LDA predicts that tetragonal MoCo₂Al₃ (#123) has an electronic DOS in a window of about ±0.4 eV centered on the Fermi energy of 0.696 states/eV per atom.
r²SCAN predicts that hexagonal Ti₂Ir₂SiGe (#187) has a mean atomic volume of 15 Å^3/atom.
r²SCAN+D3(BJ) predicts that rhombohedral tantalum(IV) sulfide (#166) has an electronic DOS in a window of about ±0.4 eV centered on the Fermi energy of 0.458 states/eV per atom.
RPA@r²SCAN predicts that tetragonal MoIr₂Ga (#123) has an E_f of -0.4 eV atom⁻¹.